DFT results

LDA predicts that Ca2GeTe3 [P-3m1] has a formation enthalpy of -1.12 eV atom⁻¹.
GGA-PBEsol gives MgFeF6 [R-3] a formation enthalpy of -2.50 eV atom⁻¹.
HSE predicts that ordered Ba0.75Sr0.25 [P-6m2] has a formation enthalpy of 0.02 eV atom⁻¹.
MS1 predicts that Pb3SeTe2 [C2/c] (remark: doubtful: it includes the strain energy of another functional's geometry) has a formation enthalpy of -0.40 eV atom⁻¹.